1. Ag1 Cu4 Dy1 (space group #216), ε_biax = +1% in the (111) plane: HSE06 (remark: doubtful: the cells may be in different spin or electronic states, so their differences needn't come from the stated change) net magnetic moment μ 0.92 μB/atom; vs expt.: unstrained Ag1 Cu4 Dy1 (AuBe5 type, F-43m): saturation moment per atom 1.47 μB (polycrystal, 4.2 K, extrapolated to infinite field, Faraday magnetization)
2. Fe1 Rh5 (space group #123): optB88-vdW (remark: not the ground state) net magnetic moment μ 0.41 μB/atom
3. Co1 Gd1 Pb1 Si2 (space group #5): PBEsol net magnetic moment μ 1.36 μB/atom
4. Cl1 Eu1 F1 (space group #129): r2SCANh net magnetic moment μ 2.33 μB/atom
5. rock-salt cobalt(II) oxide (space group #225), ε_biax = -0.8% in the (110) plane: PBEsol+SOC (remark: not the ground state) net magnetic moment μ 1.34 μB/atom
6. CoPd3Pt3 (space group R3m), spins alternating (0001) planes: PBEsol net magnetic moment μ 0.00 μB/atom
7. Cl1 Fe1 O3 Sr2 (space group #129): optB88-vdW net magnetic moment μ 0.64 μB/atom
8. Co1 Pd2 Zn1 (space group #99), ε_biax = +1.5% in the (001) plane: r2SCAN+SOC (remark: doubtful: the run may have ended in a false, metastable or unconverged electronic or spin state) net magnetic moment μ 0.51 μB/atom